First-principles data

According to DFT-HSE06, Pd on Ga's site in wurtzite GaN (P63mc) (charge -1, spin 1, about Cs symmetry, nucleus: Ga with 4 N at 1.91 to 1.95 Å, 3.19 Å from the atom with the most spin) (remark: the isotropic part lacks core polarization) has a principal ⁶⁹Ga hyperfine value (smallest in size) of -8.72 MHz, a principal ⁶⁹Ga hyperfine value (middle in size) of -10.8 MHz and a principal ⁶⁹Ga hyperfine value (largest in size) of -12.0 MHz.